Simulation summary

Task: estimate the optB88-vdW//rev-vdW-DF2 result for *MoF5 + *SiH3 → *MoF4 + *SiH3F on Si-terminated Mo5Si3(110) (remark: the same calculation in rev-vdW-DF2 missed its lab check).
Answer: activation energy Ea (reference: reactants adsorbed separately) 1.82 eV

Task: estimate the HSE06-D3(BJ)//r2SCAN+rVV10 result for the reaction Ge-H* + WF6 → Ge-F* + WHF5 (ligand's swap with surface hydrogen) on Ge(100)-(2×1), with one H on each dimer atom (1.28 nm² cell) (remark: not checked against measurements; a higher saddle may lie on the way).
Answer: activation barrier from the adsorbed state 0.99 eV, saddle-point energy relative to the separated reactants 0.58 eV, backward barrier from the adsorbed products 0.28 eV and overall energy barrier including desorption (largest rise from any state to a later one) 1.56 eV

Task: estimate the r2SCAN result for a Ga atom (bonded to 4 O; 3.46 Å from the defect) at an O vacancy holding two H (charge +2; as one H on metal and a hydroxyl; the missing O was bonded to 3 Ga; nearest metals Ga at 1.9 Å, Ga at 2.3 Å, Ga at 2.5 Å, Ga at 2.7 Å and Ga at 2.9 Å) in amorphous Ga2O3 (remark: such values missed their lab check; a learned potential made the glass).
Answer: C_Q (e²qQ/h) of ⁷¹Ga 20.9 MHz and ηQ 0.67

Task: estimate the r2SCAN+rVV10 result for silicon (111) surface, initially bare with a (2×2) adatom and rest-atom structure, with 15.6 × 10¹⁴ Cl atoms/cm² adsorbed (surface unit cell of 1.53 nm²) (remark: a rebuilt layer, which a real surface needn't reach; from a provisional projection).
Answer: mean ICOHP per Cl–Si bond, added Cl with 1 Si neighbours -7.09 eV and average covalent bond order ICOBI between Cl and Si for newly added Cl bonded to 1 Si 0.88

Task: estimate the HSE06-D3(BJ)//r2SCAN+rVV10 result for the ligand transfer F* + Hhfac → hfac* + HF, which hands hfac to a top Ga atom (originally bonded to 3 N and 3 F) on 3/4-ML F-covered GaN(0001) (ML = one F per top Ga) (surface unit cell of 1.40 nm²) (remark: not checked against measurements; other bonds change too; the polar slab has an unscreened field).
Answer: pre-reaction adsorption energy, negative for a bound state -1.80 eV, reaction energy at infinite separation of both reactants and products -1.08 eV, E(adsorbed products) − E(separated reactants) -2.41 eV and desorption energy of the volatile product 1.34 eV

Task: estimate the PBEsol on r2SCAN geometries result for amorphous GeSe with one added Ir atom (for q = 0, averaged over cells with only the lowest-energy site of each counted) (remark: not checked against measurements; a learned potential made the glass; charge or spin leaves the guest in some cells; an electronic state is unsure).
Answer: insertion energy relative to bulk Ir -0.61 eV and solution energy relative to an isolated Ir atom -8.98 eV

Q: What does HSE06 give for wurtzite AlN with As on 2.08% of the anion sites (stress-free, Al48N47As cell) (remark: the same calculation in r2SCAN+rVV10 missed its lab check)?
A: The optical dielectric constant normal to the c-axis is 4.25 and the extraordinary component of the high-frequency dielectric tensor, E ∥ c is 4.45.

Task: estimate the collision-limit rate theory on PBE0-D3(BJ)//ωB97X-D3(BJ) result for the gas-phase ligand exchange TiHF3 + AlH3 → TiH2F2 + AlH2F (remark: not checked against measurements; no saddle was found, and the real rate may be far lower; one step's saddle wasn't found in DFT).
Answer: log10 of an upper limit on the rate constant (cm³ molecule⁻¹ s⁻¹) at 100 °C in the high-pressure limit -13.3, log10 of an upper limit on the rate constant (cm³ molecule⁻¹ s⁻¹) at 200 °C in the high-pressure limit -12.2, log10 of an upper limit on the rate constant (cm³ molecule⁻¹ s⁻¹) at 300 °C in the high-pressure limit -11.5 and log10 of an upper limit on the rate constant (cm³ molecule⁻¹ s⁻¹) at 400 °C in the high-pressure limit -11.0

Task: estimate the rev-vdW-DF2 result for an ordered monolayer of the sulfonic acid C6H6O3S (R-SO3H → RSO3* + ½ H2, R = phenyl) on unmodified aluminum (111) (4.84 molecules/nm², 2 per cell) (remark: this kind of calculation missed its lab check).
Answer: z_max(molecules) − z_max(uncoated surface), excluding H atoms 7.0 angstrom

Q: What does harmonic transition-state theory on RPBE//rev-vdW-DF2 give for HCOOH* → CHOH* + O* on Ir(211) precovered with 12.8 F/nm² (1.09 nm² surface supercell) (remark: the layer rearranges into a higher form than its reference, and a lower one may exist; the barrier may be too low, as DFT didn't follow the whole path)?
A: The log₁₀ of the forward rate constant kf (s⁻¹) at 200 °C is -18.3, the log₁₀ of the forward rate constant kf (s⁻¹) at 300 °C is -12.9, the log₁₀ of the forward rate constant kf (s⁻¹) at 400 °C is -9.2, the log10 of the reverse rate coefficient in s⁻¹ per surface site at 300 °C, for unit coverages of the reacting species is -7.2 and the common logarithm of the reaction probability per surface collision from the gas phase at 300 °C, layer blocking not included is -28.7.

Q: What does HSE06 on r2SCAN geometries give for an O atom (bonded to 2 In and 1 Ga; 2.65 Å from the defect) at interstitial H (charge +1; as a hydroxyl; nearest metals Ga at 2.2 Å, In at 2.6 Å, In at 3.0 Å, Ga at 3.1 Å and In at 3.2 Å) in amorphous In-Ga oxide (In:Ga = 3:1) (remark: such values missed their lab check; a learned potential made the glass)?
A: The ¹⁷O NMR quadrupolar coupling parameter C_Q is 4.57 MHz.

Q: What does PBE0-D3(BJ)//ωB97X-D3(BJ) give for the post-reactive complex for Al(CH3)2Cl + BBr3 → Al(CH3)BrCl + BBr2CH3 (ligand exchange, gas phase) (singlet spin state) (remark: not checked against measurements)?
A: The ΔH(298 K) relative to separated reactants is -157.8 kJ mol⁻¹.

Task: estimate the HISS result for the (V_O + H) complex near the interface of an amorphous Al2O3 layer on ZnO(11-20) (d_int = 0.5 Å (in ZnO, from interface #1)) (remark: one site in one model; not checked against measurements).
Answer: binding energy Eb referenced to an isolated H atom, positive for a bound state, with the defect charge unchanged at +1 3.64 eV and energy cost of removing the bound H as a free atom with EF at the conduction band edge of ZnO 2.76 eV

Q: What does r2SCAN+rVV10 give for the band of the Si-O stretch of OH bonded to Si (mixed with the motion of the slab's own bonds; the lower in wavenumber of 2 such; 2 modes per cell) at the reacting site after the step O-H* + O-HfBr3* → (O)2HfBr2* + HBr (earlier: HfBr4 binds at O-H and loses Br as HBr) on OH-terminated amorphous SiO2 (4.1 OH nm⁻²) (1.5 nm² supercell) (remark: one small patch, and a learned potential made the glass; the product may have lower forms)?
A: The mean length of the bonds involved in the stretch is 1.618 angstrom, the interatomic force constant along the bond axis, from the Cartesian Hessian is 28.6 eV/Å² and the proportion of the band due to the named motion is 69 %.

Task: estimate the r2SCAN result for an In atom (bonded to 5 O; 3.53 Å from the defect) at an O vacancy (charge +2; the missing O was bonded to 4 In; nearest metals In at 2.4 Å, In at 2.4 Å, In at 2.6 Å, In at 2.7 Å and Ga at 3.3 Å) in amorphous In-Ga-Zn-O (In:Ga:Zn = 3:2:1) (remark: such values missed their lab check, which had only other elements; a learned potential made the glass; includes a lasting rearrangement of the glass).
Answer: C_Q(¹¹⁵In) -152 MHz and ηQ 0.52

Task: estimate the HSE06 ΔSCF on r2SCAN+rVV10 geometries result for an F atom (in CF2; bonded to C; one of 2 alike) of reacted CF2 (inserted into a surface Si-N bond) on a-Si2N2O carrying 1.7 NH2, 3.4 OH and 3.4 NH groups per square nanometre (coverage 0.85 × 10¹⁴ cm⁻²) (remark: its lab check passed, but had no case like this; one small patch, and a learned potential made the glass; the surface is metastable, as it has a lower form; other products may be lower).
Answer: F 1s core-level binding energy (CLBE, from the surface's pre-adsorption vacuum level, aligned to one measured peak) 691.14 eV

Task: estimate the r2SCAN+rVV10//rev-vdW-DF2 result for the sublimation Ga2(C7H17N2O)2(Me)4(s) → Ga2(C7H17N2O)2(Me)4(g) (C7H17N2O has SMILES CN(C)CC([O-])CN(C)C) (hypothetical molecular crystal, packing as in the In analogue, space group P-1, 1 formula unit per primitive cell, disorder removed by choosing one ordered arrangement) (remark: the same calculation in rev-vdW-DF2 missed its lab check on differences between like compounds).
Answer: enthalpy of sublimation at 298 K 146.3 kJ mol⁻¹

Task: estimate the LDA result for perovskite BaTiO3 with 2 K on the Ba site and 2 Ta on the Ti site in 8 formula units (a single stress-free quasirandom cell with Cm symmetry, pseudocubic lattice constants a ≤ b ≤ c) (remark: not checked against measurements).
Answer: cell parameter a 3.950 angstrom, lattice parameter b 3.950 angstrom, lattice parameter c 3.976 angstrom, V per formula unit 62.05 Å^3, average cation–anion–cation bond angle between linked octahedra 174.2 degrees and maximum deviation of the cell angles from 90° 0.1 degrees

Q: What does HSE06 on r2SCAN geometries give for a Zn atom (bonded to 4 O; 3.92 Å from the defect) at an O vacancy with two H 4.1 and 4.2 Å away (charge 0; as two H on metals; the missing O was bonded to 4 In; the metals nearest to the vacant site are In at 2.3 Å, In at 2.6 Å, In at 2.6 Å, In at 2.8 Å and Zn at 3.0 Å) in a-In-Zn-O (cation ratio In:Zn = 1:2) (remark: such values missed their lab check; a learned potential made the glass; the sign means little, as η is near 1)?
A: The QCC C_Q for Zn-67 is 15.9 MHz.

Task: estimate the PBEsol result for in-plane diffusion of Si in the Σ3 (112)/[1-10] symmetric tilt GB of BCC W (remark: the same calculation in r2SCAN missed its lab check).
Answer: Q ∥ [1-10] (incl. any defect formation) 4.71 eV, Q ∥ [11-1] (incl. any defect formation) 4.63 eV, change in diffusion activation energy from bulk to boundary (direction of lowest activation energy) -0.34 eV and lowest grain-boundary diffusion activation energy relative to bulk, including the segregation energy -0.68 eV

Task: estimate the r2SCAN result for an O atom (bonded to 3 Ga; 3.19 Å from the defect) at an O vacancy holding one H (charge -1; as H on metal; the missing O was bonded to 1 In and 2 Ga; nearest metals In at 1.8 Å, Ga at 1.8 Å, Ga at 2.4 Å, Ga at 3.2 Å and Ga at 3.3 Å) in amorphous In-Ga-Zn-O (In:Ga:Zn = 1:4:1) (remark: not checked against measurements; a learned potential made the glass; metals trap two of the electrons, and in HSE06 such forms are almost never as stable as charge +1; without the cell's charged background, about 0.2 eV higher per unit of positive charge; with the core hole its sign may differ).
Answer: O 1s binding energy shift in the initial-state approximation, relative to the O mean in the pristine film -0.33 eV and initial-state O 1s core-level binding energy shift relative to the same atom in the defect-free structure 0.04 eV

Q: What does RPBE//r2SCAN+rVV10 give for the etch step *GaF + HF(g) → *GaF-F + H (on 1 O), where F is shared with In (HF splitting its H-F bond; once the site has reacted with 1 HF) on bare amorphous InGaZnO4 (at a site with one Ga that starts bonded to O at 1.87, O at 1.89, O at 1.90, O at 1.94 and F at 2.20 Å, 1.16 nm² cell) (remark: not checked against measurements; a barrierless path may exist; a higher saddle may lie on the way; one patch of a glass that a learned potential made; the product is barely a minimum; the reference surface relaxed to a lower form; the saddle covers only a later part of the step; the saddle covers only part of the step)?
A: The Ea,rev is -0.08 eV.

Q: What does PBEsol on r2SCAN geometries give for Mn migration by the vacancy mechanism in ZrB2 in P6/mmm (on Zr's site, paired with a vacancy of Zr) (remark: not checked against measurements; activation energies built on it missed their lab check)?
A: The activation energy for migration within the (001) plane is 5.07 eV and the highest saddle-point energy for solute jumps, relative to the most stable solute–vacancy pair is 2.57 eV.

Task: estimate the r2SCAN+rVV10//rev-vdW-DF2 result for the reaction H2* → 2 H* on Ru/Si-terminated CsCl-type RuSi(110) precovered with 14.4 H per nm² (0.97 nm² surface supercell) (remark: not checked against measurements).
Answer: reaction energy at infinite separation of the adsorbed species -0.29 eV

Q: What does DD-r2SCAN give for Lu substituting for Hf neighboring Nb substituting for Hf in monoclinic HfO2 in P21/c (minimum-energy configuration at every charge state) (remark: the supercell may bias an open shell's anisotropy; not checked against measurements)?
A: The P_min (q = -1, EF at VBM), lowest principal value of the elastic dipole tensor Pij (P > 0 for expansion) is 3.0 eV, the middle eigenvalue of the elastic dipole tensor, charge state -1, EF at the valence band maximum (positive for lattice expansion) is 4.1 eV and the largest elastic dipole eigenvalue at charge -1, Fermi energy at the valence-band maximum (positive if the lattice expands) is 8.5 eV.

Task: estimate the RPBE//r2SCAN+rVV10 result for a neutral Ga atom on Si's site in clean strained Si(001)-(2×1), ε∥ = −3.0% (surface cell area 2.22 nm²) (remark: r2SCAN+rVV10 missed its lab check; may include the trapping of the dopant's carrier).
Answer: ΔE(9→top), negative when favorable -0.81 eV, ΔE_seg (L9 → L2), <0 favourable -0.29 eV, ΔE_seg (L9 → L3, trough site between dimer rows), <0 favourable -0.28 eV, segregation energy from the ninth to the third atomic layer (under a dimer row), negative if favourable -0.29 eV, layer-9-to-layer-4 segregation energy, inter-row position, negative values favour segregation -0.17 eV and ΔE(9→4) under a dimer row, negative when favorable 0.02 eV

Q: What does LAK on r2SCAN geometries give for an O atom (bonded to 3 Zn; 3.15 Å from the defect) at interstitial H (charge -1; as H on metal; nearest metals Zn at 1.7 Å, Zn at 1.7 Å, Zn at 2.6 Å, Ga at 2.7 Å and Zn at 2.7 Å) in a-Ga-Zn-O (cation ratio Ga:Zn = 1:2) (remark: such values missed their lab check; a learned potential made the glass; usually not the lowest form at this charge)?
A: The ¹⁷O NMR quadrupolar coupling parameter C_Q is 4.50 MHz.

Task: estimate the result of a mean-field microkinetic model on rev-vdW-DF2 (worse than guessing on published processes) for plasma-free ALD of Ru metal on Ru(0001) with [RuCl2(CO)3]2 and H2O (doses: 10 Pa for 2 s then 100 Pa for 10 s, with 5 s purges) (remark: this model missed its lab check; the model has no sink for the precursor's carbon, so any that stays limits growth; no sign that the precursor is stable; the film may be impure; near this end, a gap in growth may be false, as a full layer can jam in the model).
Answer: ALD window upper limit (scan range 50–400 °C) 200 °C

Q: What does r2SCAN+rVV10 give for the Ag(111) surface carrying 1.2 adsorbed hydrogen atoms per nm², with no termination before adsorption (surface unit cell of 0.86 nm²)?
A: The pre-modification mean Bader charge of surface Ag that becomes bonded to 1 added H is -0.02 e, the q_Ag from Bader analysis, averaged over surface Ag with 1 bonded added H, after modification is 0.07 e, the average backbond length to Ag before the modification for surface Ag bound to 1 of the added H (intact backbonds only) is 2.882 angstrom and the mean Ag–Ag back-bond length after modification, intact back bonds of surface Ag bonded to 1 added H is 2.901 angstrom.

Task: estimate the harmonic transition-state theory on r2SCAN+rVV10//rev-vdW-DF2 result for the reaction RhCl(CO)* → RhCl* + CO* on Si-terminated MnP-type RhSi(011) (axes b < a < c) precovered with 3.8 Cl per nm² (1.58 nm² cell) (remark: the same calculation in rev-vdW-DF2 missed its lab check on clean surfaces' barriers; the barrier may be too high, as the path starts above the reactants' lowest state; the saddle has no imaginary mode on a rigid slab).
Answer: log₁₀ of the forward rate constant kf (s⁻¹) at 200 °C 0.3, log₁₀ of the forward rate constant kf (s⁻¹) at 300 °C 2.4, log₁₀ of the forward rate constant kf (s⁻¹) at 400 °C 3.9 and log10 of the reverse rate coefficient in s⁻¹ per surface site at 300 °C, for unit coverages of the reacting species 5.2

Task: estimate the ωB97X-D3(BJ) result for the gas-phase reaction MoH2Cp2 + SiF(OSiH3)3 → MoH2CpF + Si(OSiH3)3(cyclo[CHCHCHCHCH]) (second reactant: a molecular model of a fluoride; surface modeled: silica).
Answer: activation entropy ΔS‡ at 298 K and 1 bar for the singlet pathway from isolated reactants -228.4 J/(mol K) and ZPVE term in the enthalpy barrier for the singlet channel with respect to infinitely separated reactants 5.4 kJ mol⁻¹

Q: What does r2SCAN on HSE06 geometries give for a substitutional Be impurity neighboring a H interstitial in C in Fd-3m (charge 0, spin 1/2, about Cs symmetry, nucleus: C with 4 C at 1.50 to 1.56 Å, 1.5 Å from the atom with the most spin) (remark: probably depends on the cell's size)?
A: The Voronoi spin population of the atom is 0.009 electrons.